Computed values

Q: What does r2SCAN+rVV10 give for NbPd5Zn intermetallic in P4/mmm, #123?
A: The mean density of states in a window of roughly ±0.4 eV centred on E_F is 0.234 states/eV per atom.

Q: What does r2SCAN give for the (110) surface of PdNiSb in F-43m (8.3 Å film)?
A: The avg. NN distance r_NN is 2.522 Å, the extent of the slab's atomic coordinates along the surface normal is 6.259 Å and the minimum interatomic distance is 2.509 Å.

Q: What does PBEsol give for a (11-20) slab of calcium lanthanum zirconium oxide CaLa2ZrO6 in R-3, #148 (film thickness 8.9 Å)?
A: The ionization potential is 5.32 eV.

Q: What does PBEsol give for a Pb dopant on a Si site in calcium palladium silicide Ca2Pd6Si in R-3m, #166 (on 1 of 4 sublattice sites)?
A: The mean density of states in a window of roughly ±0.4 eV centred on E_F is 0.250 states/eV per atom.

Q: What does PBEsol give for a neutral Rh vacancy in Mg3RhPt2 in P-3m1 (48-atom cell)?
A: The mean density of states in a window of roughly ±0.4 eV centred on E_F is 0.257 states/eV per atom.

Q: What does SCAN+rVV10 give for Hg substituting for Ga (12-fold site) in Ca3Zn2Ga9 in C2/m (1 in 18)?
A: The mean density of states in a window of roughly ±0.4 eV centred on E_F is 0.315 states/eV per atom.

Q: What does OFR2 give for C2PSiZr4 in P-6m2, #187 (remark: doubtful: it includes the strain energy of another functional's geometry)?
A: The enthalpy of formation is -1.05 eV per atom.

Task: estimate the r2SCAN+rVV10 result for a (100) slab of lanthanum copper oxide La4Cu2O in I4/mmm, #139 (film thickness 9.8 Å).
Answer: E_surf 1.02 J m-2

Task: estimate the HSE06+D3(BJ) result for a 2D slab of zirconium ditelluride in P6_3mc, #186 (3 layers thick) (remark: doubtful: the result may have an error that comes from the set-up or the analysis).
Answer: work function φ 4.90 eV

Task: estimate the PET-OMat-S (machine-learned potential) result for Ge substituting for Sb in Na2ScSbSe4 in P2/m (1 in 4).
Answer: substitutional energy 0.26 eV

Task: estimate the AM05 result for a neutral Pd-on-Se antisite in a sheet of PdSeO3 (40-atom cell, from the pure elements) (remark: doubtful: it includes the strain energy of another functional's geometry).
Answer: E_form 2.17 eV

Q: What does HSE06 give for the (010) surface of TlCNS in Pbcm (13.3 Å film)?
A: The ionization potential is 6.16 eV.